Calculated properties

Calculations on rhombohedral Ca2 H1 P1 in R-3m, no. 166 with DFT-r2SCAN yield a clamped-ion permittivity ε∞ computed with the r2SCAN functional of 6.07.

Calculations on Rb2CuSbCl6 in Fm-3m with r2SCAN+rVV10 yield a volume per atom of 26.6 A^3/atom.

With DFT-HSE06, we obtain for rhombohedral bismuth triiodide a theoretical E_gap of 3.11 eV. As measured, it has a band gap of 1.67 eV.

Calculations on Tl2CuNiF6 in P4/mbm with r2SCAN+rVV10 yield a ΔHf of -2.04 eV atom⁻¹.